## Cu (111), bare, reaction HfCl4 → HfCl3* + Cl* at a full inhibitor layer of hexanethiol (bound by HexSH → C6H13S* + ½ H2; 6.1 per nm²), 1.48 nm² supercell, gas pressure 10 Pa
transition-state theory on rev-vdW-DF2//r2SCAN+rVV10 results
remark: not checked against measurements; an inhibitor lifts off the surface, over an unknown barrier; from a constrained structure, not a true saddle; includes a rearrangement of the surface; the inhibitors move aside, over an unknown barrier; the top may be a constrained point on the way into the layer; with estimated vibrations
activation energy for reaction out of the adsorbed state from the Arrhenius equation at 250 °C: 1.98 eV
log10 of the forward rate constant from the adsorbed state (s⁻¹) at 250 °C: -6.3
log₁₀ of the forward reaction rate per surface site (s⁻¹) at 250 °C, back reaction ignored: -17.4

## Si2H6 adsorbed on the (111) face of rhodium with an existing adlayer of 1.9 acac/nm², 1.57 nm² cell, acac: acetylacetonate
rev-vdW-DF2 results
remark: an adsorbed state may be short-lived; only a state on top of the layer, and a chemisorbed one may have been missed; it may split as it lands
Bader charge on the adsorbate (net): 0.01 e
adsorption-induced work function change: 0.11 eV
harmonic ν_max of the adsorbate: 2173 1/cm

## low-density a-InGaZnO4 (ρ = 5.24 g/cm³), O atom (bonded to 2 Ga and 1 Zn; 2.83 Å from the defect) at interstitial H (charge -1; as a hydroxyl; nearest metals Zn at 2.4 Å, Zn at 2.4 Å, Ga at 2.7 Å, In at 3.0 Å and Zn at 3.4 Å)
r2SCAN meta-GGA results
remark: not checked against measurements; a learned potential made the glass; metals trap two of the electrons, and in HSE06 such forms are almost never as stable as charge +1; includes a lasting rearrangement of the glass; without the cell's charged background, about 0.2 eV higher per unit of positive charge; with the core hole its sign may differ
O 1s binding energy shift without final-state effects, relative to the O average in the defect-free film: -0.34 eV
O 1s binding energy shift without final-state effects, relative to the same atom in the absence of the defect: -0.13 eV

## wurtzite GaN, fluorine at the nitrogen position (FN), charge +1, spin 1/2, about Cs symmetry, nucleus: N with 4 Ga at 1.91 to 1.97 Å, 3.77 Å from the atom with the most spin, mean of 2 alike
PBEsol on HSE06 geometries results
remark: this charge is never the stable one
¹⁴N isotropic hyperfine coupling constant: 7.95 MHz
b(¹⁴N) in A∥ = a + 2b: 0.69 MHz
¹⁴N NQCC: 0.41 MHz
N↑ − N↓ in the atom's Voronoi cell: 0.018 electrons

## bare (110)-oriented tungsten surface, O atom (in CO; bonded to C, and to W of the surface) of reacted tricarbonyl(1,3-cyclohexadiene)ruthenium (split into C8H8O2Ru (on W) and CO (on W)), adsorbed at an areal density of 0.88/nm²
r2SCAN+rVV10 results
remark: other products may be lower
r(O-C): 1.25 Å
O–W(surf) bond length: 2.26 Å
z − z(top heavy atom of the adsorbate-free surface): 2.2 Å

## process HOCl + SiH(SiH3)3 → HCl + SiH(SiH3)2(OSiH3) in the aqueous phase, pure water as a continuum only, non-dissociated solutes at 1 mol/L
DLPNO-CCSD(T)/CBS//B3LYP-D4 plus ωB97M-V/SMD solvation results
remark: checked against only a few measurements
ΔG of reaction (25 °C): -395.2 kJ mol⁻¹

## hydrogenation of hfac* by CH3CH2OH* to hfacH* and CH3CH2O* on Ir(111), Hhfac: hexafluoroacetylacetone (enol), hfac: hexafluoroacetylacetonate
optB88-vdW//rev-vdW-DF2 results
remark: the same calculation in rev-vdW-DF2 missed its lab check; a lower minimum lies just before the saddle; the top lies below the separated reactants or products
Ea relative to separately adsorbed reactants: -0.02 eV

## amorphous In-Zn oxide (In:Zn = 1:5), In atom (neighbours O at 2.04, 2.08, 2.12, 2.13 and 2.20 Å; nearest metal Zn at 2.86 Å), defect-free, quenched sample 2
HSE06 ΔSCF on r2SCAN geometries results
remark: not checked against measurements; a learned potential made the glass
indium 3d core-level binding energy minus its mean value in the film without defects: -0.58 eV